1. Al–Cl bond scission of AlCl* to Al* + Cl* over Ru(0001): rev-vdW-DF2 (remark: this method missed its lab check) energy barrier for the surface reaction from the adsorbed initial state 0.56 eV, E$_{TS}$ − E(gas-phase reactant) -2.50 eV
2. the reaction CH3C(CH)CH* → CH3CCH* + CH* on Mo(321): optB88-vdW//rev-vdW-DF2 (remark: the same calculation in rev-vdW-DF2 missed its lab check) energy barrier for the surface reaction from the adsorbed initial state 0.82 eV